Simulation summary

HISS gives an O vacancy with 2 N in place of 2 O beside it near the interface of amorphous HfO2 on amorphous SiO2 (1.2 Å into the amorphous HfO2 from interface 1) (remark: one site in one model; the same calculation in HSE06 missed its lab check) a -1/-2 CTL referenced to the VBM of amorphous HfO$_{2}$ of 4.94 eV.